Co0.65P0.19Ta0.16 glass by DFT (r2SCAN) (remark: a learned potential made the glass) → mass density (ρ) 10.28 g cm⁻³, mean coordination number 12.1, mean bond distance 2.557 angstrom, energy of formation ΔE_f -0.196 eV/atom